First-principles data

Q: What does r2SCAN give for Hf5 Si3 (I4/mcm, no. 140)?
A: The magnetic moment per atom is 0.00 μB/atom.

Task: estimate the r2SCAN result for Ca2 N4 Y3 (R-3m, no. 166).
Answer: magnetic moment per atom 0.00 μB/atom

Q: What does r2SCAN+U give for Cu2 O11 Pa4 (C2/c, no. 15)?
A: The magnetic moment per atom is 0.00 μB/atom.

Q: What does r2SCAN give for Au5 Cu1 Zr3 (I4mm, no. 107) (remark: the magnetic order is undecided)?
A: The magnetic moment per atom is 0.04 μB/atom.